Simulation summary

| Formula | Symmetry | Case | Theory | Remark | Result |
|---|---|---|---|---|---|
| O(2×1)/Mo(110) with threefold-hollow adsorption at θ_O = 0.5 | - | surface Mo atom (bonded to 2 O and 10 Mo, and to N of the adsorbate; 1.1 Å below the adsorbate-free surface's top heavy atom) beside intact adsorbed Sn(NMe2)4, coverage = 0.89/nm2 | RPBE ΔSCF on r2SCAN+rVV10 geometries | its lab check passed, but had no case like this | binding energy Eb of the molybdenum 3d5/2 level with respect to the Fermi energy after calibration to one experimental line 228.32 eV; ΔBE(Mo 3d5/2) vs. the substrate peak 0.42 eV |
| Pb2ZrTiO6 | R3m | interstitial N | HSE06 | a lower state may be missing; this method missed its lab check on levels | ZPL energy for electron capture by the 0 charge state 2.19 eV; lattice reorganization energy λ (e⁻ capture, initial q = 0) 1.06 eV; mean phonon energy ħω for electron capture at q = 0 71 meV; classical nonradiative multiphonon (NMP) barrier for electron capture in charge state 0 0.30 eV; vertical emission energy for radiative electron capture by the 0 state 1.13 eV; emission FWHM at 300 K for electron capture in charge state 0 0.69 eV |
| InGaZnO4 quenched into the amorphous state at 270 K ps⁻¹ | - | O atom (bonded to 1 In, 1 Ga and 1 Zn at 1.84 to 2.04 Å), defect-free quenched configuration #1 | r2SCAN with semicore states | such values missed their lab check; a learned potential made the glass | electric quadrupole coupling constant C_Q of the O-17 nucleus 5.80 MHz |
| Ga2O3 (amorphous) | - | Ga atom (bonded to 4 O; 3.82 Å from the defect) at interstitial H (charge -1; as a hydroxyl; nearest metals Ga at 2.6 Å, Ga at 2.6 Å, Ga at 2.8 Å, Ga at 2.9 Å and Ga at 3.1 Å) | LAK on r2SCAN geometries | such values missed their lab check; a learned potential made the glass; metals trap two of the electrons, and in HSE06 such forms are almost never as stable as charge +1; includes a lasting rearrangement of the glass | gallium-71 quadrupolar coupling C_Q -3.3 MHz |
| O vacancy close to the Al0.25Ga0.75N(0001)/Al2O3 interface | - | 0.8 Å inside the amorphous Al2O3 from interface 1, where it meets the Ga face (0001) of Al0.25Ga0.75N, site with bonds to 2 Al and 1 Ga | HSE06 | one site in one model; a metastable level; this method missed its lab check; includes rebonding | vertical transition level relative to the valence band maximum of Al0.25Ga0.75N, q = +1 → 0 3.59 eV; Franck-Condon shift in the final state of the +1 → 0 charge transition 1.27 eV; vertical transition level relative to the valence band maximum of Al0.25Ga0.75N, q = 0 → +1 0.75 eV; Franck-Condon shift in the final state of the 0 → +1 charge transition 1.57 eV; total mass-weighted displacement, +1/0 4.1 amu^½ Å |
| Ga/F co-substituted tetragonal ZrO2 of space group P42/nmc, with Ga on 3.12% of cation sites and F on 1.56% of anion sites | - | no applied stress, one SQS realization with cell contents Zr31GaO63F | r2SCAN+rVV10 | not checked against measurements | tr(ε∞)/3 5.03 |
| hydrogenated amorphous silicon (a-Si:H) containing 10% hydrogen (H12Si108 supercell) | - | reaction Si-H + HF → Si-F + H2 of one molecule with one Si-H bond, at one 1.49 Å bond picked as typical, with the attacked Si bonded to 2 H and 2 Si, and the leaving H to 1 Si | r2SCAN on r2SCAN+rVV10 geometries | barely checked against measurements; a learned potential made the glass; some cells of the glass have a lower form; probably about 0.2 eV too low, to judge by coupled cluster on molecules | relative TS energy ΔETS (w.r.t. the gas-phase reactant and guest-free glass) 1.40 eV |
| V_O defect in the interface region of a-Al2O3 on a-In3GaZn2O8 | - | 0.6 Å into the amorphous In3GaZn2O8 from interface 2, total charge 0, reaction: the O vacancy + H2 → 2 H on its cations | r2SCAN | one path at one site in one model; more than one step, with one saddle converged; a lower spin state wasn't relaxed; not checked against measurements | Ea (forward) 0.45 eV |
| adsorbed Si2Cl6 on β-Si3N4(0001) with surface densities of 6.0 nm⁻² OH and 6.0 nm⁻² NH | - | associative (non-dissociative) adsorption at 0.67 nm⁻² | r2SCAN+rVV10 | partly dissociated, with a bond stretched by over 18%; the surface is metastable, as it has a lower form; a bond of the surface opens | net charge of the adsorbed species by Bader partitioning 0.06 e; vacuum level shift ΔE_vac due to adsorption 0.33 eV |
| the gas-phase reaction B(NH2)(NMe2)2 → B(NH2)(NMe2) + NMe2 | - | - | r2SCAN-D4//PBE0-D3(BJ) | not checked against measurements | bond dissociation enthalpy at 298 K 418.3 kJ mol⁻¹ |
| polar orthorhombic (Pca21) Hf0.5Zr0.5O2 with Si on 6.25% of the cation sites | - | stress-free, one quasi-random Hf15Zr15Si2O64 cell, uniform polarization reversal through the tetragonal structure | LDA | not checked against measurements; the tetragonal structure is distorted | switching barrier Eb 19.1 meV per formula unit; energy of the switched state relative to the initial state, with the dopant sites unchanged 4.2 meV per formula unit; spontaneous polarization Ps (half the switched charge along c) 46.1 μC/cm2 |
| freestanding (110)-oriented monoclinic HfO2 (P21/c) thin film with a thickness of 8 cation layers | - | 2 F in place of one O, substitution density 3 per 38 Å² on each surface | r2SCAN+rVV10 | not checked against measurements | avg. bond length (cation layer no. 1 from the surface, top/bottom avg.) 2.048 Å; avg. bond length (cation layer no. 2 from the surface, top/bottom avg.) 2.127 Å; avg. bond length (cation layer no. 3 from the surface, top/bottom avg.) 2.121 Å; avg. bond length (cation layer no. 4 from the surface, top/bottom avg.) 2.125 Å |
| gaseous Al(CH2CHCH2)(CH3)2 | - | p = 10 Pa, p(N2) = 100 Pa | unimolecular rate theory on r2SCAN-D4//PBE0-D3(BJ) | the same calculation in ωB97M-V missed its lab check on main-group rates | log10 of the upper limit to the total single-step unimolecular decomposition rate in s⁻¹ at 100 °C -11.7; log10 of the upper limit to the total single-step unimolecular decomposition rate in s⁻¹ at 200 °C -6.4; log10 of the upper limit to the total single-step unimolecular decomposition rate in s⁻¹ at 300 °C -3.0; log10 of the upper limit to the total single-step unimolecular decomposition rate in s⁻¹ at 400 °C -0.6; conservative (lower-bound) decomposition temperature, total one-step unimolecular rate of 0.01 s⁻¹ 335 °C |
| TiSi2 thermal ALD with sequential TiF4 and SiH2I2 pulses on Si-terminated C54-type TiSi2(111) | - | doses: 10 Pa for 2 s then 100 Pa for 10 s, with 5 s purges | a mean-field microkinetic model on RPBE//rev-vdW-DF2 (worse than guessing on published processes) | this model missed its lab check; some by-products' volatility is assumed; saturation is unsure, as dense layers rebuild the surface; no growth of TiSi2; that may be false, as this functional puts deposition too far uphill | net Si atom uptake per ALD cycle at 100 °C 0.00 atoms/nm²; net Ti atom uptake per ALD cycle at 100 °C 0.00 atoms/nm²; net Si atom uptake per ALD cycle at 200 °C 0.00 atoms/nm²; net Ti atom uptake per ALD cycle at 200 °C 0.00 atoms/nm² |
| Sn-O bond scission by aqueous HF2⁻ in Sn(OH)3-OSi(OH)3 (a model cluster for Sn silicate) | - | plus 3 explicit H2O, etchant conc. 1 M, route beginning with attachment of the incoming group to the metal | PBE0-D3(BJ)/SMD//B3LYP-D4 | this method missed its lab check; includes the metal's uptake of water; the metal may hold too few waters; forms with a further bridge, which can be much lower, were left out | free energy of the pre-reaction complex with respect to the isolated reactants at 25 °C -44.7 kJ mol⁻¹; G(TS1) − G(separated reactants) for Sn–F formation at 25 °C -11.1 kJ mol⁻¹; Gibbs energy change at 25 °C from the separated reactants to the first intermediate (bond uncleaved, metal bearing a new group other than water) -71.4 kJ mol⁻¹; G_rel(TS2) at 25 °C (Sn–F bond making, isolated reactants = 0) -26.9 kJ mol⁻¹; Gibbs free energy of the second intermediate (bond intact, new non-water ligand on the metal) relative to the separated reactants at 25 °C -86.3 kJ mol⁻¹; G_rel of the 3rd TS (2 H transfers, T = 25 °C, separated reactants as reference) -62.8 kJ mol⁻¹ |
| V_O filled by two H in amorphous Ga-Zn-O, Ga:Zn = 1:1 | - | mean across sites | r2SCAN | a learned potential made the glass; not checked against measurements | H incorporation energy per atom in the vacancy, referenced to H2 gas, charge 0 when empty and 0 when filled, Fermi level at the CBM (negative is favorable) 0.05 eV; H incorporation energy per atom in the vacancy, referenced to H2 gas, charge +2 when empty and 0 when filled, Fermi level at the CBM (negative is favorable) -0.32 eV |
| amorphous In-Ga oxide (In:Ga = 1:2) | - | O atom (neighbours Ga at 1.89 Å (which has 5 O), Ga at 1.93 Å (5 O), In at 2.05 Å (4 O); 3.0 Å from the defect) at an O vacancy holding two H (charge 0; as two H on metals; the missing O was bonded to 1 In and 2 Ga; nearest metals Ga at 1.9 Å, In at 2.4 Å, In at 3.1 Å, Ga at 3.3 Å and Ga at 3.4 Å) | HSE06 on r2SCAN geometries | such values missed their lab check; a learned potential made the glass; includes a lasting rearrangement of the glass | electric quadrupole coupling constant C_Q of the O-17 nucleus 3.33 MHz; quadrupolar asymmetry parameter ηQ 0.40 |
| Ti adatom on single-layer 1T-HfS2 | - | - | r2SCAN+rVV10 | may depend on the cell and k-mesh | shortest adatom–S bond length at the saddle point of the hop with the lowest activation energy 2.35 Å; height above the topmost atom of the clean surface at the saddle point of the lowest-barrier hop 1.22 Å; Bader charge at the transition state for the most favourable hop 1.21 e; abs(ms) of the adatom from Hirshfeld partitioning, saddle point of the lowest-barrier hop 2.06 μB |
| amorphous TiO2 surface bearing 4.1 OH groups per nm² | - | reaction aniline → aniline* (which only swaps a proton with the surface), lateral cell area: 1.46 nm² | optB88-vdW//r2SCAN+rVV10 | not checked against measurements; one patch of a glass that a learned potential made; other bonds change too; the step only swaps a proton, and leaves the molecule whole | adsorbed-product state energy with respect to the isolated reactants -1.20 eV |
| bare cobalt(0001) | - | reaction C4H9S* + H2O → BuSH + OH* at a full inhibitor layer of butanethiol (bound by BuSH → C4H9S* + ½ H2; 6.1 per nm²), 1.47 nm² slab cell, gas phase at 10 Pa | transition-state theory on optB88-vdW//r2SCAN+rVV10 | r2SCAN+rVV10 missed its lab check on layers' densities and losses; a higher saddle may lie on the way | log10 of the reactive sticking coefficient at 250 °C -19.4 |
| surface reaction SiH4_ad → SiH3_ad + H_ad on Si-terminated MoSi2(112) (tetragonal phase) in the presence of 7.3 coadsorbed O per nm² | - | simulation cell of 1.24 nm² in the surface plane | optB88-vdW//rev-vdW-DF2 | the same calculation in rev-vdW-DF2 missed its lab check on clean surfaces' barriers; the layer has a lower arrangement that the search missed; the surface itself rearranges; counts from the reactant's rearranged layer; may include a further rebuilding of the surface | TS energy vs. gas-phase reactant 0.34 eV |
| hydroxylated wurtzite ZnO(0001) surface with a bridging OH density of 5.6 nm⁻² | - | reaction O-H* + GaEt3 → O-GaEt2* + C2H6 (first ligand exchange), 1.08 nm² slab cell | HSE06-D3(BJ)//r2SCAN+rVV10 | r2SCAN+rVV10 missed its lab check on barriers; the polar slab has an unscreened field | energy barrier measured from an intermediate 1.07 eV; ΔETS with reactants at infinite separation as reference -1.05 eV; reverse barrier from the adsorbed products 1.53 eV |
| an O vacancy in a stack of monoclinic HfO2(010) between Mo(110) electrodes with 5.6 more O per nm² | - | 1.9 Å from the electrode's outer plane at interface 1, at a site bonded to 2 Hf + 1 Mo, 9.4×10¹³ per cm² | HSE06 | one site in one model | Bader charge transfer from defect to electrode, in electrons gained by the electrode 0.83 |
| amorphous In-Zn oxide (In:Zn = 1:3) | - | Zn atom (bonded to 4 O; 3.03 Å from the defect) at interstitial H (charge +1; as a hydroxyl; nearest metals Zn at 2.2 Å, Zn at 2.3 Å, In at 2.7 Å, In at 2.8 Å and Zn at 2.9 Å) | r2SCAN | such values missed their lab check; a learned potential made the glass | C_Q (e²qQ/h) of ⁶⁷Zn 22.1 MHz; quadrupolar asymmetry parameter ηQ 0.79 |
| the reaction CH3C(CH2)NCCHN* → CH2C(CH2)NCCHN* + H* on Ni-terminated δ-Ni2Si(100) (axes b < a < c) | - | - | r2SCAN+rVV10//rev-vdW-DF2 | not checked against measurements | ΔrE for separately adsorbed species 0.22 eV |
| Ni-alloyed W(110), with a top-layer Ni fraction of 0.25 | - | - | PBEsol | the added element's arrangement is assumed | E_vac − EF 4.73 eV |
| an isolated pair of neutral Mo and In atoms | - | lowest electronic state found, relative to the separate atoms | scalar-relativistic LDA | not checked against measurements | interaction potential at an internuclear distance of 0.8 Å 580.0 eV; interaction potential at an internuclear distance of 0.9 Å 353.0 eV; interaction potential at an internuclear distance of 1 Å 224.0 eV; interaction potential at an internuclear distance of 1.1 Å 146.4 eV; interaction potential at an internuclear distance of 1.2 Å 97.26 eV; interaction potential at an internuclear distance of 1.3 Å 65.02 eV |
| 4H-carborundum | P63mc, #186 | Ag_Si, h configuration on the Si sublattice, M(q = -1) = 2 μ_B, M(q = -2) = 1 μ_B | HSE06 + one-dimensional multiphonon theory | the spin is unsure; from an extrapolated curve; other routes probably dominate; such values missed their lab check badly, and real capture can be far faster | direct non-radiative multiphonon capture cross-section for electrons at 300 K, defect initially in charge state -1 1.1e-21 cm²; direct non-radiative multiphonon capture cross-section for electrons at 150 K, defect initially in charge state -1 1.9e-22 cm²; direct non-radiative multiphonon capture cross-section for electrons at 450 K, defect initially in charge state -1 4.2e-21 cm²; nonradiative electron capture coefficient at 300 K, direct multiphonon emission, for a center initially in charge state -1 2.2e-14 cm³/s; local Arrhenius activation energy of the electron-capture cross-section σn at about 300 K, trap charge -1 before capture 0.07 eV |
| F-covered monoclinic ZrO2(-111), 18.0 F atoms/nm² | - | ligand transfer F* + AlCl3 → Cl* + AlFCl2, which hands Cl to a top Zr atom (originally bonded to 5 F and 3 O), lateral cell area of 1.33 nm² | HSE06-D3(BJ)//r2SCAN+rVV10 | r2SCAN+rVV10 missed its lab check on barriers; a higher saddle may lie on the way; the starting site has a lower form; the surface is metastable, as it has a lower form | activation barrier relative to the adsorbed state 0.78 eV; saddle-point energy relative to the separated reactants -0.78 eV; reverse barrier from the adsorbed products 0.01 eV; highest overall barrier between any state and a later state, with the desorption step counted 1.68 eV |
| amorphous In-Ga-Zn oxide (In:Ga:Zn = 1:3:6) | - | Ga atom (with a share of the trapped electrons; neighbours O at 1.89, 1.92 and 1.97 Å; nearest metal Ga at 2.41 Å; 1.69 Å from the defect) at an O vacancy holding one H (charge -1; as H on metal; the missing O was bonded to 1 In, 2 Ga and 1 Zn; nearest metals Ga at 1.7 Å, Ga at 1.7 Å, Zn at 1.9 Å, In at 2.6 Å and Ga at 3.2 Å) | LAK ΔSCF on r2SCAN geometries | not checked against measurements; a learned potential made the glass; metals trap two of the electrons, and in HSE06 such forms are almost never as stable as charge +1; without the cell's charged background, about 0.2 eV higher per unit of positive charge | Ga 2p BE shift vs. mean Ga BE of the defect-free film -0.22 eV |
| gaseous RhH | - | name: rhodium monohydride | ωB97M-V without VV10//ωB97X-D3(BJ) | - | dipole moment μ 2.57 D |
| KTaO3 in its perovskite form | - | stress-free, space group Pm-3m, pseudocubic axes a ≤ b ≤ c, single domain at 0 K and fixed strain | PBEsol | the same calculation in r2SCAN+rVV10 missed its lab check; the soft mode is very sensitive to the pseudopotentials | total (electronic + ionic) dielectric constant along a 321; static dielectric constant along b 335; static permittivity parallel to the c axis 335 |